Calculated properties

| compound | case | functional | remark | result |
|---|---|---|---|---|
| Ag(111) slab, initially bare, with N surface coverage of 4.6 atoms per square nanometre | A = 0.86 nm² per surface cell | r2SCAN+rVV10 | a rebuilt layer, which a real surface needn't reach | initial-state mean Bader charge of the surface silver atoms that go on to bond 1 added N 0.00 e; average Bader charge on surface Ag atoms with 1 added N, after surface modification 0.16 e; mean Ag–Ag back-bond length before modification, for back bonds that stay intact, surface Ag bonded to 1 of the added N 2.880 Å; post-modification average Ag–Ag back-bond distance (unbroken bonds) at surface Ag sites with 1 added N 2.926 Å |
| H-passivated Si₀.₅Ge₀.₅(100)-2×1 (1 H/dimer atom) at an added O coverage of 19.6 atoms nm⁻² | A = 1.23 nm² per surface cell | r2SCAN+rVV10 | a rebuilt layer, which a real surface needn't reach; one random arrangement of the alloy | initial-state mean Bader charge of the surface germanium atoms that go on to bond 1 added O -0.03 e; average Bader charge on surface Ge atoms with 1 added O, after surface modification 1.02 e; mean length of the intact back bonds to Ge, Si before the modification (surface Ge bonded to 1 O of the added atoms) 2.422 Å; mean length of the intact back bonds to Ge, Si after the modification (surface Ge bonded to 1 O of the added atoms) 2.434 Å |
| a rearranged form of fluorinated monoclinic HfO2(-111), with F, after adsorbing 6.1 HF per nm² | 1.31 nm² cell | r2SCAN+rVV10 | a rebuilt layer, which a real surface needn't reach | mean Bader charge before the modification, lifted surface O bonded to 3 H of the added atoms -1.30 e; average Bader charge after modification on lifted surface O bonded to 3 added H -1.25 e |
| AlN(10-10) with one fluorine (F) on each top Al and one H on each top N, in which 3.2 N per nm² are replaced by 3 F each | A = 0.93 nm² per surface cell | r2SCAN+rVV10 | a rebuilt layer, which a real surface needn't reach | mean Bader charge before the modification, lifted surface Al bonded to 2 F of the added atoms 2.53 e; average Bader charge after modification on lifted surface Al bonded to 2 added F 2.62 e |
| partially Cl-substituted Ge(100)-(2×1):H (one H per dimer atom, 4.7 H nm⁻² exchanged for Cl) | A = 1.28 nm² per surface cell | r2SCAN+rVV10 | - | initial-state mean Bader charge of the surface germanium atoms that go on to bond 1 added Cl 0.31 e; average Bader charge on surface Ge atoms with 1 added Cl, after surface modification 0.50 e; mean Ge–Ge back-bond length before modification, for back bonds that stay intact, surface Ge bonded to 1 of the added Cl 2.463 Å; post-modification average Ge–Ge back-bond distance (unbroken bonds) at surface Ge sites with 1 added Cl 2.471 Å |
| GaN(10-10) whose top Ga and N atoms carry one NH₂ and one H respectively, after adsorbing 8.1 HF per nm² | A = 0.99 nm² per surface cell | r2SCAN+rVV10 | - | mean Bader charge before the modification, lifted surface N bonded to 1 H of the added atoms -1.31 e; average Bader charge after modification on lifted surface N bonded to 1 added H -1.13 e |
| (1-102) surface of α-Al₂O₃ with 6.6 HBr per nm² adsorbed on the clean surface | A = 1.22 nm² per surface cell | r2SCAN+rVV10 | a rebuilt layer, which a real surface needn't reach | initial-state mean Bader charge of the surface oxygen atoms that go on to bond 1 added H -1.71 e; average Bader charge on surface O atoms with 1 added H, after surface modification -1.55 e; pre-modification average O–Al back-bond distance (bonds that remain unbroken) at surface O sites that bind 1 added H 1.854 Å; post-modification average O–Al back-bond distance (unbroken bonds) at surface O sites with 1 added H 1.948 Å |
| Ru(10-10) slab, initially bare, with S surface coverage of 6.5 atoms per square nanometre | A = 0.92 nm² per surface cell | r2SCAN+rVV10 | r2SCAN+rVV10's magnetism here may be an artefact | initial-state mean Bader charge of the surface ruthenium atoms that go on to bond 1 added S -0.04 e; average Bader charge on surface Ru atoms with 1 added S, after surface modification 0.14 e; mean Ru–Ru back-bond length before modification, for back bonds that stay intact, surface Ru bonded to 1 of the added S 2.637 Å; post-modification average Ru–Ru back-bond distance (unbroken bonds) at surface Ru sites with 1 added S 2.650 Å |